Calculated properties

Crystal; Space group; Case; Theory; D(E) averaged from about 0.2 eV below to about 0.2 eV above EF [states/eV per atom]
GaB2As2Sb; Imm2; (100) surface, 5.3 Å film; LDA; 0.148